* Al3Rh2NiTiHf2 in Amm2: r2SCAN elastic stiffness C11 190 GPa, elastic stiffness C12 141 GPa, elastic stiffness C13 135 GPa, elastic stiffness C22 253 GPa, elastic stiffness C23 110 GPa, elastic stiffness C33 270 GPa
* Os7Yb4Ge6 in Im-3m: r2SCAN elastic stiffness C11 308 GPa, elastic stiffness C12 113 GPa, elastic stiffness C44 94.8 GPa
* Ta2TiSi2 in P4/mbm: r2SCAN elastic stiffness C11 388 GPa, elastic stiffness C12 103 GPa, elastic stiffness C13 133 GPa, elastic stiffness C33 339 GPa, elastic stiffness C44 159 GPa, elastic stiffness C66 135 GPa
* SnSc7S5 in Cmcm: r2SCAN elastic stiffness C44 42.1 GPa, elastic stiffness C55 51.9 GPa, elastic stiffness C66 81.1 GPa
* Mg4Te3S in Pmm2: r2SCAN+rVV10 elastic stiffness C44 21.1 GPa, elastic stiffness C55 21.0 GPa, elastic stiffness C66 9.3 GPa
* PtRh4Ti5 in P4/mmm: r2SCAN elastic stiffness C11 300 GPa, elastic stiffness C12 111 GPa, elastic stiffness C13 162 GPa, elastic stiffness C33 292 GPa, elastic stiffness C44 66.8 GPa, elastic stiffness C66 48.8 GPa
* PdAg2F5 in Immm: r2SCAN elastic stiffness C44 4.2 GPa, elastic stiffness C55 11.6 GPa, elastic stiffness C66 9.0 GPa
* Sc8Ge3Te4Se in R-3m: r2SCAN elastic stiffness C11 136 GPa, elastic stiffness C12 37.6 GPa, elastic stiffness C13 47.5 GPa, elastic stiffness C33 124 GPa, elastic stiffness C44 56.9 GPa, elastic stiffness C14 -14.3 GPa
* MnCo2 in Cmcm: r2SCAN elastic stiffness C44 69.3 GPa, elastic stiffness C55 146 GPa, elastic stiffness C66 146 GPa
* CaLaPd4Si4 in P4/mmm: r2SCAN elastic stiffness C11 191 GPa, elastic stiffness C12 68.2 GPa, elastic stiffness C13 96.2 GPa, elastic stiffness C33 188 GPa, elastic stiffness C44 61.5 GPa, elastic stiffness C66 40.8 GPa
* La4GaAsSe2 in P2/m: r2SCAN+rVV10 elastic stiffness C11 109 GPa, elastic stiffness C12 34.6 GPa, elastic stiffness C13 47.4 GPa, elastic stiffness C22 109 GPa, elastic stiffness C23 51.5 GPa, elastic stiffness C33 99.7 GPa
* SnBaSi2O6 in Cmcm: r2SCAN elastic stiffness C11 186 GPa, elastic stiffness C12 30.4 GPa, elastic stiffness C13 44.8 GPa, elastic stiffness C22 123 GPa, elastic stiffness C23 30.2 GPa, elastic stiffness C33 218 GPa